Simulation summary

## Ce2Pa2O7 (Fd-3m)
r2SCAN shifted to the HSE06 gap results
direct optical absorption coefficient α at λ = 589 nm: 28 per μm
theoretical maximum power conversion efficiency of a 0.5 μm thick solar cell from direct absorption: 28.7 %

## Lu₂MnS₄ thiospinel
r2SCAN shifted to the HSE06 gap results
direct optical absorption coefficient α at λ = 589 nm: 0.00 per μm
theoretical maximum power conversion efficiency of a 0.5 μm thick solar cell from direct absorption: 4.1 %

## half-Heusler TaRhSn
r2SCAN shifted to the HSE06 gap results
direct optical absorption coefficient α at λ = 589 nm: 1.5 per μm
theoretical maximum power conversion efficiency of a 0.5 μm thick solar cell from direct absorption: 15.0 %

## Fr₂WI₆ (Fm3̄m)
r2SCAN+U+rVV10 shifted to the HSE06 gap results
direct optical absorption coefficient α at λ = 589 nm: 5.9 per μm
theoretical maximum power conversion efficiency of a 0.5 μm thick solar cell from direct absorption: 24.1 %

## Cs2LiEuCl6 (Fm-3m)
r2SCAN+rVV10 shifted to the HSE06 gap results
direct optical absorption coefficient α at λ = 589 nm: 0.00 per μm
theoretical maximum power conversion efficiency of a 0.5 μm thick solar cell from direct absorption: 13.2 %

## Ba2MnIrO6 (Fm-3m)
r2SCAN+U shifted to the HSE06 gap results
direct optical absorption coefficient α at λ = 589 nm: 2.1 per μm
theoretical maximum power conversion efficiency of a 0.5 μm thick solar cell from direct absorption: 24.8 %

## Au₃NbSe₄ (P4̄3m)
r2SCAN+rVV10 shifted to the HSE06 gap results
direct optical absorption coefficient α at λ = 589 nm: 4.6 per μm
theoretical maximum power conversion efficiency of a 0.5 μm thick solar cell from direct absorption: 17.2 %

## CdMnCr₄Se₈ (F4̄3m)
r2SCAN shifted to the HSE06 gap results
direct optical absorption coefficient α at λ = 589 nm: 8.0 per μm
theoretical maximum power conversion efficiency of a 0.5 μm thick solar cell from direct absorption: 12.6 %